DFT results

With PET-MAD-S 1.6 (machine-learned potential), we obtain for BaGe$_{6}$N$_{8}$ in Imm2, No. 44 (remark: without LO-TO splitting) a highest optical phonon frequency at Γ of 901 cm^-1. In the lab, unstrained Al2O3 (corundum, R-3c) shows a size of the birefringence of 0.008 (single crystal, visible). In the lab, unstrained Al2O3 (phase not stated) shows an electronic permittivity of 3.1 (from n squared). In the lab, unstrained Al2O3 (sapphire, R-3c) shows a refractive index of 1.768 (single crystal, at 587.6 nm). Calculations on aluminum oxide in R-3, No. 148 (+1% uniaxial strain along [0001]) with r2SCAN meta-GGA yield a mean clamped-ion dielectric constant of 2.971, a long-wavelength index of refraction (isotropic average) of 1.724 and a n$_{e}$ − n$_{o}$ of -0.035.